Formula  Symmetry  System  Functional  Volume per atom [A^3/atom]
Pd2Ga3  P63/mmc, hexagonal  -  DFT-HSE06  17
kawazulite (Bi2Te2Se)  -  ε_[1-100] = -0.75%, uniaxial  DFT (LDA)  31
HfGaIr2  Fm-3m, cubic  -  DFT-HSE06  16
Pt3Cu4  R3m  -  DFT-PBEsol  13